Calculated properties

Crystal	Symmetry	System	Method	Remark	Specific surface energy [J/m²]
orthorhombic PbSbO2I(100)	Cmcm, no. 63	film 8.6 angstroms in thickness	r²SCAN	-	0.5
monoclinic Ti4TaAl5(110)	P2/m, no. 10	film 7.7 angstroms in thickness	optB88-vdW	doubtful: it includes the strain energy of another functional's geometry	2.1
hexagonal Y3PtIn3Sn2(10-10)	P-62m, no. 189	film 6.5 angstroms in thickness	rev-vdW-DF2	doubtful: it includes the strain energy of another functional's geometry	0.8
RuAl8	I4/mmm	(101) surface, 14.2 Å film	HSE12s	doubtful: it includes the strain energy of another functional's geometry	1.2
cubic RuCoGaGe(110)	F-43m, no. 216	film 8.3 angstroms in thickness	HSEsol	doubtful: it includes the strain energy of another functional's geometry	1.6
rhombohedral CdAl4Sb4S(11-20)	R3m, no. 160	film 6.5 angstroms in thickness	WC	doubtful: it includes the strain energy of another functional's geometry	0.6
rhombohedral MgVN2(10-10)	R-3m, no. 166	film 4.2 angstroms in thickness	r²SCAN+D3(BJ)-ATM	doubtful: it includes the strain energy of another functional's geometry	3.4
hexagonal CaHgSn(10-10)	P6_3mc, no. 186	film 8.3 angstroms in thickness	HSE06	doubtful: it includes the strain energy of another functional's geometry	0.9
orthorhombic BaMg5Au2(100)	Immm, no. 71	film 10.8 angstroms in thickness	LDA	doubtful: it includes the strain energy of another functional's geometry	1.0
PdCd	P4/mmm	(110) surface, 10.6 Å film	PET-OMat-S (machine-learned potential)	-	0.9
cubic TiVRhGa(110)	F-43m, no. 216	film 4.3 angstroms in thickness	MACE-MPA-0 (machine-learned potential)	-	1.7
monoclinic Sr2Ag2Ge(010)	C2/c, no. 15	film 8.9 angstroms in thickness	rev-vdW-DF2	doubtful: it includes the strain energy of another functional's geometry	0.8